{"compound": "monoclinic BaGeAs2", "space_group": "C2/c, no. 15", "method": "HSE06+D3", "cell volume per atom [A^3/atom]": 27.0}
{"compound": "tetragonal RbLi2I2Br", "space_group": "P-4m2, no. 115", "method": "r2SCAN+rVV10", "modulus of rigidity [GPa]": 8, "elastic modulus [GPa]": 21}
{"compound": "LiCdIn2", "space_group": "P4/mmm", "method": "r2SCAN meta-GGA", "magnetization M [μB per atom]": 0.00}
{"compound": "trigonal Sc2Mg4N", "space_group": "P-3m1, no. 164", "method": "r2SCAN meta-GGA", "formation enthalpy [eV/atom]": -0.62}
{"compound": "tetragonal PbTh2O2", "space_group": "I4/mmm, no. 139", "method": "r2SCAN meta-GGA", "cell volume per atom [A^3/atom]": 21.1}
{"compound": "NbMoGa8", "space_group": "Pm-3m", "method": "r2SCAN meta-GGA", "max. atomic moment [Bohr magnetons]": 0.32, "saturation magnetization [T]": 0.04, "magnitude of the spin polarisation of the Fermi-level density of states [%]": 21, "E(lowest non-FM order) − E(FM) [meV per magnetic atom]": 14}
{"compound": "GaSbTe", "space_group": "Pnma", "method": "rev-vdW-DF2", "cell volume per atom [A^3/atom]": 30.9}
{"compound": "monoclinic ScSe2", "space_group": "C2/m, no. 12", "method": "HSE06 with spin-orbit coupling where it matters, at 300 K", "m*_DOS,e (HSE06) [mₑ]": 0.83}